Relaxed structures from a DFT study of the aqueous cleavage of the Si-O bond of SiF3-OSO2OH (a cluster model of SiO2 in sulfuric acid) by HF2⁻; 3 further explicit waters

They can include metastable forms and fragments. Learned potentials proposed many of the starting structures.

An intermediate (5 F, 8 H, 7 O, 1 S and 1 Si atoms, charge -1, singlet), relaxed in B3LYP-D4 in a continuum of water:
22
pbc="F F F"
O 1.524 -1.16 1.865
S 0.549 -0.093 1.991
O -0.782 -0.846 2.394
O 0.834 0.916 2.971
O 0.288 0.486 0.63
Si -1.056 1.621 -0.009
F -0.279 2.955 0.6
F -0.15 1.662 -1.425
F -2.32 2.465 -0.681
F -1.892 1.387 1.45
F 3.201 -1.301 -0.023
O -1.852 0.043 -0.601
O -0.482 -1.844 -1.592
O 1.666 -0.324 -2.225
H -1.284 -0.732 -0.994
H 2.563 -1.26 0.704
H -1.533 -0.21 2.322
H -2.621 0.177 -1.179
H -0.232 -2.483 -0.905
H 0.365 -1.397 -1.863
H 1.197 0.476 -1.917
H 2.296 -0.538 -1.513

The products' complex (5 F, 8 H, 7 O, 1 S and 1 Si atoms, charge -1, singlet), relaxed in B3LYP-D4 in a continuum of water:
22
pbc="F F F"
O 1.283 1.442 0.862
S 2.019 0.416 1.624
O 1.114 -0.389 2.453
O 3.148 0.959 2.348
O 2.662 -0.56 0.56
Si -0.953 1.69 -2.166
F -0.968 2.076 -3.773
F 0.083 2.883 -1.827
F -0.331 0.214 -2.447
F -2.493 -0.515 0.606
F -2.564 1.791 -2.064
O -0.802 -1.981 1.458
O -0.971 1.356 -0.371
O 0.879 -1.807 -0.825
H -1.094 -2.655 2.093
H -1.8 -1.174 1.005
H 0.416 -1.17 -1.399
H -0.113 -1.422 1.91
H -1.581 0.655 -0.009
H 1.95 -1.042 -0.003
H -0.092 1.33 0.138
H 0.208 -2.096 -0.174

An intermediate (5 F, 8 H, 7 O, 1 S and 1 Si atoms, charge -1, singlet), relaxed in B3LYP-D4 in a continuum of water:
22
pbc="F F F"
O -2.407 -2.297 0.611
S -1.177 -1.793 0.044
O -1.187 -1.69 -1.414
O 0.016 -2.478 0.553
O -0.952 -0.304 0.578
Si -1.734 1.163 0.365
F -2.558 1.819 1.598
F -3.103 0.482 -0.277
F -1.547 2.111 -0.941
F 1.42 0.766 2.348
F 2.669 -0.122 -1.389
O 0.633 -0.087 -2.627
O -0.197 1.881 1.014
O 2.174 -1.069 0.966
H 0.239 0.801 -2.612
H -0.037 -0.687 -2.207
H 0.524 1.366 1.654
H 1.762 -0.094 -1.929
H -0.182 2.835 1.194
H 1.866 -0.264 1.585
H 2.416 -0.692 0.069
H 1.361 -1.648 0.816

An intermediate (5 F, 8 H, 7 O, 1 S and 1 Si atoms, charge -1, singlet), relaxed in B3LYP-D4 in a continuum of water:
22
pbc="F F F"
O -2.082 -2.057 -0.307
S -0.8 -1.601 -0.802
O -0.783 -1.286 -2.226
O 0.325 -2.442 -0.4
O -0.472 -0.223 -0.038
Si -1.319 1.188 0.212
F -2.354 1.253 1.45
F -2.495 0.884 -0.902
F -0.941 2.606 -0.465
F 0.737 -0.251 3.049
F 2.252 1.553 -1.484
O 0.542 0.927 -3.14
O 0.083 1.56 1.403
O 1.269 -2.352 2.107
H -0.127 1.623 -3.234
H 0.049 0.124 -2.847
H 0.348 0.846 2.068
H 1.544 1.304 -2.137
H 0.073 2.418 1.864
H 0.989 -1.207 2.607
H 0.928 -2.404 1.172
H 2.233 -2.46 2.05
